Within DFT-HSE06, the (110) surface of Al₃Ti₂ [P4/m] (4.4 Å thick) (remark: doubtful: it includes the strain energy of another functional's geometry) is found to have a surface energy of 2.3 J/m^2. The (110) surface of ZnCdTe₂ [Pmc2₁] (3.8 Å thick) was studied in DFT-PBEsol, where its surface energy equals 0.2 J/m^2. Within PET-OMat-S (machine-learned potential), the (001) surface of Ga₂In₂IrSr [Pmma] (21.8 Å thick) is found to have a surface energy of 0.6 J/m^2. Within DFT-r2SCAN, the (11-20) surface of CdHg2Zn2Se5 [R3m] (8.4 Å film) is found to have a surface energy of 0.2 J/m^2. Within r2SCAN+SOC, the (110) surface of Mg₂SeTe [P4/mmm] (17.1 Å thick) (remark: doubtful: it includes the strain energy of another functional's geometry) is found to have a surface energy of 0.2 J/m^2. Within WC, the (100) surface of Al₂AuZr₂ [P4/mbm] (13.1 Å thick) (remark: doubtful: it includes the strain energy of another functional's geometry) is found to have a surface energy of 2.1 J/m^2. The (110) surface of SnInCu [F4̄3m] (17.8 Å thick) was studied in DFT (LDA) (remark: doubtful: it includes the strain energy of another functional's geometry), where its surface energy equals 0.8 J/m^2. The (010) surface of VNb₅ [C2/m] (13.6 Å thick) was studied in PET-MAD-S 1.6 (machine-learned potential), where its surface energy equals 2.1 J/m^2. Within MACE-MPA-0 (machine-learned potential), the (001) surface of CoRb₂F₄ [I4/mmm] (6.8 Å thick) is found to have a surface energy of 0.1 J/m^2. The (010) surface of ZnWO4 [P21/c] (11.7 Å film) was studied in r2SCAN+SOC, where its surface energy equals 0.4 J/m^2. Within PET-MAD-S 1.6 (machine-learned potential), the (0001) surface of TiW3 [R-3m] (5.5 Å film) is found to have a surface energy of 3.7 J/m^2. The (101̄1) surface of In₃Ti₃Sc [P6₃/m] (7.8 Å thick) was studied in MACE-MPA-0 (machine-learned potential), where its surface energy equals 1.2 J/m^2. Within DFT (LDA), the (110) surface of Bi₄Rh [P4/nbm] (6.6 Å thick) (remark: doubtful: it includes the strain energy of another functional's geometry) is found to have a surface energy of 0.8 J/m^2. Within PET-OMat-S (machine-learned potential), the (110) surface of IrAgCs₂Cl₆ [Fm3̄m] (10.7 Å thick) is found to have a surface energy of 0.2 J/m^2. Within HSE12, the (001) surface of W₄Ta₃ [I4/mmm] (11.3 Å thick) (remark: doubtful: it includes the strain energy of another functional's geometry) is found to have a surface energy of 3.5 J/m^2. The (100) surface of Zn₃LaSi [I4mm] (8.3 Å thick) was studied in DFT-r2SCAN, where its surface energy equals 1.3 J/m^2. Within BEEF-vdW, the (112̄0) surface of Ga₄BAs₄Sb [R3m] (3.9 Å thick) (remark: doubtful: it includes the strain energy of another functional's geometry) is found to have a surface energy of 0.3 J/m^2. Within DFT-HSE06, the (112̄0) surface of Au₂CaBaAs₂ [P3̄m1] (11.1 Å thick) (remark: doubtful: it includes the strain energy of another functional's geometry) is found to have a surface energy of 0.7 J/m^2. The (010) surface of Pd₅Pt [C2/m] (8.2 Å thick) was studied in TM (remark: doubtful: it includes the strain energy of another functional's geometry), where its surface energy equals 2.2 J/m^2. Within optB88-vdW, the (001) surface of BaRh4Sn6 [I-42m] (9.6 Å film) (remark: doubtful: it includes the strain energy of another functional's geometry) is found to have a surface energy of 0.9 J/m^2. The (101) surface of Co₈Ta [I4/mmm] (9.6 Å thick) was studied in r2SCAN+rVV10, where its surface energy equals 2.9 J/m^2. Within SevenNet-l3i5 (machine-learned potential), the (112̄0) surface of GaInPdBa [R3m] (6.7 Å thick) is found to have a surface energy of 0.5 J/m^2. The (110) surface of SrMnZrN3 [P21/m] (9.0 Å film) was studied in DFT-HSE06 (remark: doubtful: it includes the strain energy of another functional's geometry), where its surface energy equals 1.0 J/m^2. The (100) surface of Ti₂HfO [Cmmm] (4.6 Å thick) was studied in HSEsol+SOC (remark: doubtful: it includes the strain energy of another functional's geometry), where its surface energy equals 2.1 J/m^2. The (100) surface of Sn₂AuNi [Pmmn] (7.7 Å thick) was studied in SCAN+rVV10 (remark: doubtful: it includes the strain energy of another functional's geometry), where its surface energy equals 0.9 J/m^2. The (110) surface of full-Heusler AuBa₂Sb (5.7 Å thick) was studied in SevenNet-0 (machine-learned potential), where its surface energy equals 0.3 J/m^2. Within r2SCAN+SOC, the (10-11) surface of ThCd2 [P6/mmm] (8.0 Å film) is found to have a surface energy of 1.0 J/m^2. Within DFT-r2SCAN, the (112̄0) surface of Al₅CuNi₂ [R3m] (5.6 Å thick) is found to have a surface energy of 1.4 J/m^2. Within DFT-PBEsol, the (112̄0) surface of GaMnMoC [P3̄m1] (7.4 Å thick) is found to have a surface energy of 2.4 J/m^2. Within HSE03, the (100) surface of GaPd₂SrSi [P4/nmm] (4.3 Å thick) (remark: doubtful: it includes the strain energy of another functional's geometry) is found to have a surface energy of 0.9 J/m^2. The (010) surface of Rh₆Zr₅Sc [Cmmm] (6.9 Å thick) was studied in r2SCAN+SOC (remark: doubtful: it includes the strain energy of another functional's geometry), where its surface energy equals 1.6 J/m^2. Within DFT-HSE06, the (010) surface of AgAuS2 [C2/m] (7.2 Å film) (remark: doubtful: it includes the strain energy of another functional's geometry) is found to have a surface energy of 1.1 J/m^2.